reaction Ir(acac)3* → Ir(CH3C(O)CC(CH3)O)(acac)2* + H* on Ir(111) precovered with 15.5 Si per nm², 1.61 nm² cell, acac: acetylacetonate by RPBE//rev-vdW-DF2 (remark: an adsorbed state may be short-lived) → reverse activation energy relative to the separately adsorbed products 1.44 eV
beta-Si3N4 (space group P63/m), N vacancy, charge +2, spin 1/2, on the N site with 3 Si at a mean 1.73 Å, about Cs symmetry, nucleus: N with 3 Si at 1.68 to 1.76 Å, 1.68 Å from the atom with the most spin, mean of 4 alike by r2SCAN on HSE06 geometries (remark: this charge is never the stable one) → e²Qq/h (¹⁴N) -2.11 MHz, spin-up minus spin-down electron count in the atom's Voronoi cell 0.022 electrons
wurtzite AlN (space group P63mc), Mg on Al's site, charge -1, no free-carrier scattering, averaged over directions by r2SCAN + T-matrix and Boltzmann transport (remark: this method missed its lab check on dopants that give free carriers; the defect's scattering is probably a little low) → κ_lat(300 K) at a defect concentration of 1×10¹⁷ cm⁻³ 344 W/(m K), κL at room temperature with 1 × 10¹⁸ defects/cm³ 343 W/(m K), κ_lat(300 K) at a defect concentration of 1×10¹⁹ cm⁻³ 335 W/(m K), κ_latt(300 K) at a defect concentration of 1×10²⁰ cm⁻³ 278 W/(m K), κL at room temperature with 1 × 10²¹ defects/cm³ 150 W/(m K)
second intermediate in the aqueous cleavage of the Si-O bond of Si(NH2)3-OSiH3 (a cluster model of silicon oxynitride) by water (helped by H3PO4), 3 further explicit waters, etchant at 1 mol/L, associative path; at this point: adduct by ωB97M-V/SMD//B3LYP-D4 → Wiberg bond order between the central Si and the leaving O 0.62, IAO-derived charge of the silicon center 1.79 e, net atomic charge of the leaving O from IAO population analysis -1.03 e
amorphous Si2N2O functionalized with NH2 at 1.7/nm², OH at 3.4/nm² and NH at 3.4/nm², reaction N-H* + AsH3 → N-AsH2* + H2, in-plane cell area 1.18 nm², pressure of the gas 10 Pa by transition-state theory on r2SCAN+rVV10 (remark: this method missed its lab check on sticking probabilities; its edge-sharing tetrahedra may be unusually reactive; one patch of a glass that a learned potential made; the slab has a lower form; with estimated vibrations) → log₁₀ of the net reaction rate per surface site (s⁻¹) at 150 °C, side reactions ignored -23.0, log₁₀ of the net reaction rate per surface site (s⁻¹) at 250 °C, side reactions ignored -18.5, log₁₀ of the net reaction rate per surface site (s⁻¹) at 350 °C, side reactions ignored -15.3, log₁₀ of the net reaction rate per surface site (s⁻¹) at 450 °C, side reactions ignored -13.1
sublimation Cd2(S2CNEt2)4(s) → Cd2(S2CNEt2)4(g), molecular solid, space group: P21/c, formula units per primitive cell: 2 by r2SCAN-D4//rev-vdW-DF2 (remark: the same calculation in rev-vdW-DF2 missed its lab check on differences between like compounds) → E_sub (no ZPE or thermal corrections) 225.0 kJ mol⁻¹, solid-to-gas enthalpy change at 298 K 221.5 kJ mol⁻¹, static sublimation energy (D4 dispersion term only) 133.8 kJ mol⁻¹
gas-phase reaction Ti(NMe2)3(OH) → Ti(NMe2)3 + OH by a collision-limit estimate on PBE0-D3(BJ) (remark: not checked against measurements) → upper-bound log10 k(p→∞) at 200 °C, with k in s⁻¹ -34.5, upper-bound log10 k(p→∞) at 300 °C, with k in s⁻¹ -25.5, upper-bound log10 k(p→∞) at 400 °C, with k in s⁻¹ -19.2
SiO2 on Si(001) (model 2), added N atom (bonded to 2 H at 1.00 to 1.01 Å and 1 Si at 1.72 Å; 0.4 Å into the amorphous SiO2 from the interface) at a regular Si-Si bond with added H and NH2 (charge 0; 0.4 Å into the Si from the interface) in a stack by HSE06 ΔSCF (remark: atoms' shifts narrowly missed their lab check; one small model of the interface) → N 1s BE (vs. Si VBM, calibrated to one measured peak) 397.82 eV
thermal ALD of TiAl on Al-terminated γ-TiAl(110) from Ti(CH3CH(CH3)O)4, then AlH(CH3)2, doses: 10 Pa for 2 s then 100 Pa for 10 s, with 5 s purges by a mean-field microkinetic model on rev-vdW-DF2 (worse than guessing on published processes) (remark: this model missed its lab check; the model has no sink for the precursor's carbon, so any that stays limits growth; saturation is unsure, as dense layers rebuild the surface; no growth of TiAl, with solid Al2O3 favoured; that may be false, as this functional puts deposition too far uphill; not yet steady) → net GPC (Al, 200 °C) 0.048 atoms/nm², net GPC (Ti, 200 °C) 0.0063 atoms/nm²
clean W(110), reaction Mo(cht)(CO)3 → Mo(cht)(CO)2* + CO* (Mo(cht)(CO)3 = tricarbonyl(cycloheptatriene)molybdenum) at a full inhibitor layer of acetic acid (bound by AcOH → C2H3O2* + ½ H2; 7.4 per nm²), less one molecule per cell,, in-plane cell area 1.48 nm², pressure of the gas 10 Pa by transition-state theory on r2SCAN+rVV10 (remark: not checked against measurements; a lower path may exist; an unconfirmed saddle; with estimated vibrations) → Arrhenius Ea of the reaction from the adsorbed state at 250 °C 1.66 eV, log10 of the pre-exponential factor for the reaction from the adsorbed state in s⁻¹ at 250 °C 9.7, decadic logarithm of the rate coefficient in s⁻¹ for reaction out of the adsorbed state at 250 °C -6.3, log10 of the back-reaction rate constant in s⁻¹ at 250 °C -6.9, log10 of the reactive uptake coefficient at 250 °C -20.1
fluorine substituting for oxygen in amorphous indium gallium zinc oxide (In:Ga:Zn = 5:1:6), EF = EC, with ½F2 and ½O2 as reference states by HSE06 (remark: a learned potential made the glass; not checked against measurements; some sites trap no further electrons; some of its traps are shallow in r2SCAN, and may ionise in a larger cell) → formation energy spread (1σ) over sites at charge -1 0.59 eV
pair of neutral Fe and Pb atoms in vacuum, lowest electronic state obtained, classical binary collision, repulsive part of the potential only, energy in the centre-of-mass frame by scalar-relativistic ωB97M-V (remark: not checked against measurements) → momentum-transfer cross section at 100 eV 4.83 Å², momentum-transfer cross section at 300 eV 3.02 Å², momentum-transfer cross section at 1000 eV 1.67 Å², momentum-transfer cross section at 3000 eV 0.918 Å²
hexagonal TaSi2 (space group P6222), vacancy-mediated migration of Li, at a Si lattice site with a paired Si vacancy, rich limits bounded by the pure elements or by spontaneously forming vacancies, no competing compounds included by RPBE on r2SCAN geometries (remark: the same calculation in r2SCAN missed its lab check; a lower, disordered structure isn't counted; diffusion in real samples may be far faster) → Ea for diffusion, equilibrium cv, Ta-rich 1.90 eV, Ea for diffusion, equilibrium cv, Si-rich 2.57 eV
H-covered Si(001)-2×1, calculated in a cell of four dimers, reaction H* + H* → H2(g) (recombinative desorption) at the two atoms of one dimer (Si-H and Si-H), slab model with a 1.18 nm² lateral cell by HSE06-D3(BJ)//r2SCAN+rVV10 (remark: not checked against measurements) → E_rxn to fully separated products 2.20 eV, reaction energy to the adsorbed products, before desorption 2.12 eV, energy needed to release the adsorbed product into the gas phase 0.08 eV
wz-GaN with a cation-site Sc concentration of 4.17%, zero stress, one Ga46Sc2N48 SQS supercell, coherent switching path through the planar layered-hexagonal structure by LDA (remark: the same calculation in r2SCAN+rVV10 missed its lab check; real films switch at far lower fields) → intrinsic coercive field from the maximum slope of the switching path, forward 38.9 MV/cm, ideal coercive field from the steepest point of the switching energy profile, backward 38.9 MV/cm
hexagonal Os (space group P63/mmc), free-standing [10-10] NW (diameter 1.65 nm), 72 atoms per period by PBEsol on rescaled r2SCAN geometries → electronic density of states at the Fermi energy, N(EF) 0.904 states/(eV atom)
initially clean monoclinic HfO2(-111) with 0.8 HBr per nm² adsorbed, periodic surface cell, 1.31 nm² in area by r2SCAN+rVV10 (remark: from a provisional projection) → mean Br-Hf ICOHP for added bromine bonded to 1 Hf -3.39 eV, ICOBI bond index of the Br–Hf bonds, averaged over added Br with Hf coordination number 1 0.58
a-InGaZnO4 (cooling rate 3 K/ps), In atom (bonded to 5 O; 2.60 Å from the defect) at interstitial H (charge +1; as a hydroxyl; nearest metals Ga at 2.4 Å, In at 2.6 Å, Zn at 2.7 Å, Zn at 2.7 Å and Ga at 2.9 Å) by r2SCAN (remark: not checked against measurements; a learned potential made the glass; without the cell's charged background, about 0.2 eV higher per unit of positive charge; with the core hole its sign may differ) → In 1s binding energy shift in the initial-state approximation, relative to the In mean in the pristine film 0.27 eV, initial-state contribution to the In 1s binding energy shift, referenced to the same atom with no defect present 0.12 eV
the gas-phase reaction Si(CH3)3(NHSi(CH3)3) + SiH(OSiH3)3 → Si(CH3)3(Si(OSiH3)3) + Si(CH3)3(NH2), second reactant: a molecular model of a hydride; surface modeled: silica by ωB97X-D3(BJ) → singlet TS entropy relative to isolated reactants (T = 298 K, p = 1 bar) -203.6 J/(mol K), ZPVE term in the enthalpy barrier for the singlet channel with respect to infinitely separated reactants 11.0 kJ mol⁻¹
SiO2(101) (α-cristobalite, single SiOH: 4.9 nm⁻²), surface O atom (bonded to H and Si, and to Mg of the adsorbate; level with the adsorbate-free surface's top heavy atom) beside the adsorbed product of the step O-Mg(C5H5)* + H2O → O-Mg(OH)* + CpH (earlier: MgCp2 binds at O-H and loses Cp as CpH), surface coverage 0.61 nm⁻² by r2SCAN on r2SCAN+rVV10 geometries (remark: the product may have lower forms) → ground-state Bader charge of O -1.52 e, net Bader charge of the core-ionized oxygen atom, core-hole charge included -1.02 e
La_Hf at the 180° domain wall on (010) in polar orthorhombic HfO2 (space group Pca2_1), DW type: tetragonal pattern conserved with no polar-layer offset, charge: -1, defect position in nonpolar parent cell: (0, 0, 0), DW area per defect: 106 Å² by r2SCAN+rVV10 → shortest bond length of La at its most favorable position at the domain wall 2.22 angstrom, La Bader charge at the energetically favoured wall site 2.15 e, minimum La bond length in the lower-energy domain 2.22 angstrom, Bader charge of La in its preferred domain 2.14 e
Al-doped antipolar orthorhombic Pbca ZrO2 with 6.25% Al on the cation sites and 1.56% charge-compensating O vacancies on the O sites, Zr30Al2O63 SQS supercell, one configuration, matched to the polar phase's (111) plane at +2% biaxial strain, own lowest-energy orientation by LDA (remark: not checked against measurements) → min(apc, bpc, cpc) 5.041 angstrom, intermediate edge length of the pseudocubic cell 5.057 angstrom, length of the longest pseudocubic cell edge 5.224 angstrom
Nb4C3 (space group Pm-3m) by rev-vdW-DF2 (remark: not checked against measurements; has imaginary modes) → enthalpy of formation at 298 K (harmonic approximation) -0.510 eV atom⁻¹
clean Co(0001), WF6 adsorbed, in-plane cell area 0.84 nm², pressure of the gas 10 Pa by transition-state theory on r2SCAN+rVV10 → log10 θeq of the intact molecule at 250 °C, neglecting reactions -5.6